Calculated properties

Compound	Space group	Case	Theory	Remark	Result
NiAl(100)-Al (CsCl prototype), flat clean surface	-	smallest surface unit cell	r2SCAN	-	first interlayer spacing relaxation (negative if contracted) -7.9 %
H2 interstitial in amorphous Ga-Zn oxide with a cation ratio of Ga:Zn = 1:5	-	mean for sites next to voids, Fermi energy at the conduction band edge, with respect to gaseous H2	HSE06	a learned potential made the glass; not checked against measurements	energy of formation at charge 0 with H2 remaining intact 0.17 eV
molecular O2 trapped interstitially in an amorphous In/Ga/Zn oxide, In:Ga:Zn = 1:1:4	-	at a site next to a void, relaxing in charge state 0 to triplet O2 with one O not bonded to any metal and the other bonded to Zn at 2.30 Å, Fermi level at the CBM, relative to O2 gas	HISS	a learned potential made the glass; not checked against measurements, and a related check on crystals missed; without dispersion; one site in one model; includes a lasting rearrangement of the glass	defect formation energy, q = 0 1.03 eV; defect formation energy, q = -2 -0.90 eV
4H-carborundum	P6_3mc	indium-for-carbon substitution (InC), polytype 4H, C h-site, defect charge +1, spin 2S = 2, no carrier-phonon scattering, orientational average	HSE06 (partly with r2SCAN force constants) + T-matrix and Boltzmann transport	the same calculation in r2SCAN missed its lab check on dopants that give free carriers; the defect's scattering is probably a little low; leaves out scattering by the defect's spin or reorientation; rough, as it's largely extrapolated to long waves; from a small supercell, whose images affect the defect strongly	lattice part of the thermal conductivity at 300 K with 1 × 10²¹ defects per cm³ 38.5 W m-1 K-1
niobium trialuminide (Al3Nb)	I4/mmm	tungsten-for-niobium substitution (WNb), Al3Ti-type structure	RPBE	not checked against measurements	formation energy above that of the most favorable W site, at the Al-rich extreme where the formation energy of a native defect falls to zero 0.00 eV; formation energy above that of the most favorable W site, at the Nb-rich extreme where the formation energy of a native defect falls to zero 0.10 eV; relative formation energy of W (most stable site = 0) at chemical potentials midway between the two limits 0.00 eV
yttrium aluminum garnet (Y3Al5O12)	-	phosphorus-for-aluminum substitution (PAl), at the 24d position, 4 × O at ⟨d⟩ = 1.77 Å	HSE06	the host's gap may be too narrow	(+2/0) charge transition level above the VBM 5.18 eV; (+2/0) charge transition level below the CBM 1.11 eV
amorphous In-Ga-Zn oxide (In:Ga:Zn = 3:1:1)	-	O atom (bonded to 2 In and 1 Zn; 3.66 Å from the defect) at an O vacancy holding one H (charge +1; as H on metal; the missing O was bonded to 1 In and 3 Zn; nearest metals Zn at 2.0 Å, Zn at 2.1 Å, Zn at 2.4 Å, In at 2.5 Å and In at 3.0 Å)	r2SCAN	not checked against measurements; a learned potential made the glass; without the cell's charged background, about 0.2 eV higher per unit of positive charge; with the core hole its sign may differ	initial-state oxygen 1s core-electron binding energy minus its mean value in the film without defects -0.29 eV; initial-state O 1s core-level shift (CLS) from the same atom's binding energy in the pristine structure 0.01 eV
amorphous indium gallium zinc oxide with an atomic ratio of In:Ga:Zn = 3:1:2	-	O atom (bonded to 2 In and 1 Zn; 3.33 Å from the defect) at an O vacancy (charge +2; the missing O was bonded to 1 In, 2 Ga and 1 Zn; nearest metals Zn at 2.0 Å, In at 2.1 Å, Ga at 2.2 Å, Ga at 2.3 Å and In at 3.7 Å)	r2SCAN	not checked against measurements; a learned potential made the glass; includes a lasting rearrangement of the glass; without the cell's charged background, about 0.2 eV higher per unit of positive charge; with the core hole its sign may differ	initial-state oxygen 1s core-electron binding energy minus its mean value in the film without defects -0.07 eV; initial-state O 1s core-level shift (CLS) from the same atom's binding energy in the pristine structure 0.26 eV
a-HfO2 with 6.7 F/nm²	-	ligand transfer F* + SiHCl(CH3)2 → Cl* + SiHF(CH3)2, which hands Cl to a top Hf atom (originally bonded to 5 F and 1 O), 1.19 nm² surface cell	r2SCAN+rVV10	one patch of a glass that a learned potential made; the surface is metastable, as it has a lower form	ΔE_ZPE for the barrier measured from the adsorbed state 0.00 eV; zero-point energy correction to the transition-state energy, relative to the separated reactants 0.03 eV; zero-point energy correction to the pre-reaction adsorption energy 0.03 eV; ΔE_ZPE for the reaction, from isolated reactants to isolated products 0.00 eV
the aqueous cleavage of the In-O bond of In(OH)F(H2O)-OIn(OH)2(H2O) (a cluster model of In2O3) by H3PO4	-	3 further explicit waters, etchant at 1 mol/L, a path on which the metal first binds the new group	ωB97M-V/SMD//B3LYP-D4	this method missed its lab check; the metal has fewer neighbors than in many solids, so may react far more easily than its film; the metal may hold too few waters; ωB97M-V's barriers on metals are below measured ones; forms with a further bridge, which can be much lower, were left out	gas-phase electronic component of the free-energy barrier at 25 °C 86.6 kJ/mol; solvation contribution to the Gibbs free energy of activation (implicit solvent, 25 °C) -39.4 kJ/mol; zero-point energy contribution to the Gibbs free energy of activation at 25 °C -2.2 kJ/mol; ΔH_therm contribution to ΔG‡(25 °C) -2.4 kJ/mol; −TΔ‡S (25 °C) 4.4 kJ/mol
gas-phase reaction Zr(NMe2)3(OiPr) → Zr(NMe2)3(OH) + propene	-	-	CCSD(T)//PBE0-D3(BJ)	not checked against measurements	one-step activation enthalpy at 298 K 274.1 kJ/mol
initially bare AlN(10-10), after adsorbing 4.3 HCl per nm²	-	removal of one surface atom as AlCl3(g), 0.93 nm² cell	HSE06//r2SCAN+rVV10	not checked against measurements; an upper bound	removal energy of the most easily removed site found, with surface species providing any ligands 6.66 eV
Be-doped m-ZrO2 (P21/c), 9.38 cat% Be, with 4.69% compensating O vacancies	-	stress-free, Zr29Be3O61 SQS supercell, one configuration	r2SCAN+rVV10	-	monoclinic angle 99.0 °; crystal volume per cation-sublattice site 34.96 Å3
gas-phase conversion of SiH2I2 to SiH3SiH2I via silylation by Si2H6 with release of SiH3I	-	-	ωB97M-V//ωB97X-D3(BJ)	not checked against measurements	enthalpy of reaction at 298 K -3.3 kJ/mol; ΔG_rxn (100 °C, 1 bar) -7.5 kJ/mol; ΔG_rxn (200 °C, 1 bar) -8.6 kJ/mol; ΔG_rxn (300 °C, 1 bar) -9.6 kJ/mol; ΔG_rxn (400 °C, 1 bar) -10.6 kJ/mol
indium gallium oxide (amorphous, 2 In per 1 Ga)	-	O atom (bonded to 2 In and 1 Ga at 1.83 to 2.11 Å), pristine, quenched model 2	HSE06 on r2SCAN geometries	such values missed their lab check; a learned potential made the glass	¹⁷O QCC (C_Q) 4.73 MHz
Si dangling bond (backed by two Si and one O) with Sb in place of the Si near the interface of HfO2 on Si(001)	-	interface 1 (HfO2 on the upper Si(001) face), 0.5 Å into the Si	TASK	one site in one model; a metastable level in HSE06; the same calculation in HSE06 missed its lab check	(0/-1) charge transition level above the Si VBM 0.89 eV; (-1/-2) charge transition level above the Si VBM 1.00 eV
the gas-phase protolysis Co(CH2CHCH2)(CO)3 + N2H4 → Co(NH2NH)(CO)3 + CH3CHCH2	-	-	PBE0-D3(BJ)//ωB97X-D3(BJ)	the same calculation in ωB97M-V missed its lab check on transition metals' reaction enthalpies	enthalpy of reaction at 298 K 32.8 kJ/mol
wurtzite Al0.75Sc0.25N with Hf on 4.17% of the cation sites and C on 4.17% of the anion sites	-	stress-free, one quasi-random Al34Sc12Hf2C2N46 cell	r2SCAN+rVV10	this method missed its lab check	electronic dielectric constant in the basal plane 5.00; εzz^∞ (z ∥ c) 5.35
an isolated pair of neutral Li and Sc atoms	-	lowest electronic state found, relative to the separate atoms	scalar-relativistic LDA	not checked against measurements	pair potential V(r) at r = 0.7 Å 73.56 eV; pair potential V(r) at r = 0.8 Å 48.00 eV; pair potential V(r) at r = 0.9 Å 30.91 eV; pair potential V(r) at r = 1 Å 19.65 eV; pair potential V(r) at r = 1.1 Å 12.42 eV; pair potential V(r) at r = 1.2 Å 7.877 eV
arsenic-doped germanium (Fd-3m) with a substitutional dopant concentration of 3.4×10²⁰ cm⁻³ (0.781 at.%)	-	periodic charge-neutral doping, pristine r2SCAN lattice constants, SOC not included, using the L-valley conduction band edge	HSE06 on r2SCAN geometries	not checked against measurements	Fermi-surface band velocity as a fraction of the undoped band's, corrected for folding by the dopant superlattice 1.02; spectral weight of the band crossing EF after unfolding 96 %; As band character at EF 5.2 %; wavefunction weight of the undoped band on the replaced atom at kF 0.8 %
marcasite-type nickel diantimonide	-	geometry optimized at the r²SCAN level, axis convention c < a < b	LAK	-	vF (Fermi-surface average) 7.08 ×10⁵ m/s
a-Ta2O5 with an OH site density of 4.7 sites/nm²	-	reaction O-H* + Ru(tmm)(CO)3 → O-Ru(CO)3(tmm·H)* (Ru(tmm)(CO)3 = tricarbonyl(trimethylenemethane)ruthenium) at a full inhibitor layer of aniline (bound by aniline + OH* → C6H6N* + H2O; 3.9 per nm²), less one molecule per cell,, 1.27 nm² surface unit cell, gas-phase pressure of 10 Pa	transition-state theory on ωB97M-V//r2SCAN+rVV10	not checked against measurements; one patch of a glass that a learned potential made; the product can fall back, so it assumes a further step that takes 1 s; the slab has a lower form; with estimated vibrations	log10 of the net rate per site in s⁻¹ at 150 °C, ignoring competing reactions -8.2; log10 of the net rate per site in s⁻¹ at 250 °C, ignoring competing reactions -7.5; log10 of the net rate per site in s⁻¹ at 350 °C, ignoring competing reactions -8.5
the reaction CH3CH(CH3)NCHCNC(CH2)CH3* → CH3CH(CH3)NCHCNC(CH2)CH2* + H* on Ni(111)	-	-	harmonic transition-state theory on r2SCAN+rVV10//rev-vdW-DF2	the same calculation in rev-vdW-DF2 missed its lab check on barriers; its magnetic state may differ from rev-vdW-DF2's	lg(k_fwd/s⁻¹) at 200 °C 7.6; lg(k_fwd/s⁻¹) at 300 °C 8.5; lg(k_fwd/s⁻¹) at 400 °C 9.1; log10 kb (s⁻¹ per site, unit coverages) at 300 °C 7.2
gas-phase dissociation SiH3(dmae) → SiH3 + dmae	-	dmae: 2-dimethylaminoethoxo	ωB97M-V//ωB97X-D3(BJ)	not checked against measurements	BDE(0 K) 4.75 eV
aqueous cleavage of the B-O bond of B(OH)2-OSi(OH)3 (a cluster model of borosilicate glass) by HF with HCl	-	associative alternative to the most favorable pathway found, 1 M etchant as a preformed complex, 3 added explicit waters	PBE0-D3(BJ)/SMD//B3LYP-D4	this method missed its lab check	ΔG‡ at 25 °C (maximum rise in G from the reactants or any prior minimum) 42.7 kJ/mol
hafnon (hafnium(IV) silicate)	-	vacancy on the silicon sublattice (VSi), charge -1, spin 1/2, about C1 symmetry, nucleus: Si with 4 O at 1.63 Å, 2.91 Å from the atom with the most spin	DD-PBE0 on HSE06 geometries	the isotropic part lacks core polarization	²⁹Si a_iso -0.16 MHz; ²⁹Si anisotropic hyperfine parameter b (with A∥ = a + 2b) -0.51 MHz
amorphous InGaZnO4 (cooled at 270 K/ps)	-	O atom (bonded to 2 In and 2 Zn; 3.92 Å from the defect) at interstitial H (charge +1; as a hydroxyl; nearest metals Ga at 2.4 Å, Zn at 2.6 Å, Ga at 2.6 Å, In at 2.7 Å and In at 2.7 Å)	r2SCAN	not checked against measurements; a learned potential made the glass; without the cell's charged background, about 0.2 eV higher per unit of positive charge; with the core hole its sign may differ	initial-state oxygen 1s core-electron binding energy minus its mean value in the film without defects -0.50 eV; initial-state O 1s core-level shift (CLS) from the same atom's binding energy in the pristine structure 0.07 eV
SiH4 adsorbed on TiN(111), with a full layer of NH in the places of the next N	-	coverage 1.08 per nm², intact	RPA@PBEsol//r2SCAN+rVV10	not checked against measurements; an idealized termination	adsorption energy, defined as E(adsorbate/surface) − E(surface) − E(free adsorbate) -0.16 eV
Mg at the Σ3 (112)[1-10] symmetric tilt grain boundary in fcc Cu	-	substituting for Cu on the boundary plane, one solute atom per 0.63 nm²	r2SCAN	this method missed its lab check	E_seg vs. substitutional solute in bulk Cu (E_seg < 0: segregation favored) -0.11 eV
Re	P63/mmc	extrinsic stacking fault on (0001)	RPBE on r2SCAN geometries	not checked against measurements	fault energy per unit area 337 mJ/m²
one Na atom adsorbed on a freestanding 1H-MoS2 monolayer bearing one upper-surface V_S, at 4% biaxial tension	-	-	r2SCAN+rVV10	not checked against measurements	penetration barrier from above, relative to the landing site 4.84 eV; penetration barrier from below, relative to the landing site 4.74 eV
BF2-OSi(OH)3 + HF2⁻ reaction in water (B–O cleavage, borosilicate glass cluster model)	-	3 additional explicit water molecules, 1 M etchant, associative mechanism	B3LYP-D4/C-PCM	this method missed its lab check; rough, as its top isn't a saddle; a lower path may exist	G(top) − G(bottom) at 25 °C for the two points that set the ωB97M-V barrier 113.0 kJ/mol